Simulation summary

1. C16H14N4O6 (C2/c): r2SCAN+rVV10 nitrogen 2p occupation number per atom 3.5, occupied N 2p band centre relative to the VBM -6.67 eV
2. KSb (P21/c): r2SCAN+rVV10 Pugh's ratio B/G 2.22, speed of longitudinal sound waves 2.84 km/s, transverse sound velocity 1.50 km/s, average elastic wave velocity v_m 1.68 km/s, θ_Debye 150 K, minimum lattice thermal conductivity 0.29 W/m·K
3. KAlBr6 (P1): r2SCAN+rVV10 E_f -1.15 eV/atom
4. Ba3CoO5 (I4/mcm): r2SCAN+U Pugh's ratio B/G 2.03, speed of longitudinal sound waves 4.66 km/s, transverse sound velocity 2.54 km/s, average elastic wave velocity v_m 2.84 km/s, θ_Debye 327 K, minimum lattice thermal conductivity 0.81 W/m·K
5. Sc2Rh (Fddd): r2SCAN theoretical electronic band gap 0.00 eV
6. La2Rh5Ge4 (Fmmm): r2SCAN E_f -0.86 eV/atom
7. Mg5Au4Sn (P4/mmm): r2SCAN ρ × λ (worst axis) 12.8 ×10⁻¹⁶ Ω m²
8. Tb5Zr3Ni16As12 (P-62m): r2SCAN terbium 5d occupation number per atom 2.4, occupied Tb 5d band center relative to the Fermi level -3.21 eV, zirconium 4d occupation number per atom 3.3, occupied Zr 4d band center relative to the Fermi level -3.12 eV, nickel 3d occupation number per atom 8.9, occupied Ni 3d band center relative to the Fermi level -2.09 eV
9. SrAuGa3 (I4mm): r2SCAN atomic volume 21.1 A^3/atom
10. SrInIrO6 (P-31c): HSE06 maximum absolute local magnetic moment on Ir (atomic-sphere integration) 0.76 μB, maximum absolute local magnetic moment on O (atomic-sphere integration) 0.27 μB
11. Mg2CuGa6 (C2/m): r2SCAN atomic volume 17.4 A^3/atom
12. Ti2Rh9Pd (P4/mmm): r2SCAN intraband plasma frequency 4.72 eV, Fermi-surface rms average of v_F 3.73 ×10⁵ m/s, figure of merit ρ_0λ 9.29 ×10⁻¹⁶ Ω m², min. plasma freq. 3.45 eV, Drude plasma energy (maximum over directions) 5.23 eV, ρ × λ (best axis) 7.61 ×10⁻¹⁶ Ω m²
13. Pd3Te2 (Cmcm): r2SCAN C11 155 GPa, C12 82.9 GPa, C13 104 GPa, C22 141 GPa, C23 101 GPa, C33 173 GPa
14. ZrNiIr (P63/mmc): r2SCAN E_f -0.71 eV/atom
15. Ti2Pd3Pt (Cmmm): r2SCAN reflectance dip wavelength 490 nm, reflectance at the dip 55 %
16. Sc6SnAs2S3 (C2/m): r2SCAN C44 79.6 GPa, C55 48.9 GPa, C66 47.8 GPa, C15 13.5 GPa, C25 -8.4 GPa, C35 -9.0 GPa